{"compound": "ordered CdSe0.5S0.5", "space_group": "Cmmm", "method": "MACE-MPA-0 (machine-learned potential)", "enthalpy of mixing ΔH_mix from the P42/mnm end members CdS and CdSe [meV per atom]": 0.667}
{"compound": "ordered CdSe0.75S0.25", "space_group": "Amm2", "method": "HSE", "remark": "doubtful: it includes the strain energy of another functional's geometry", "enthalpy of mixing ΔH_mix from the P42/mnm end members CdS and CdSe [meV per atom]": 4.754}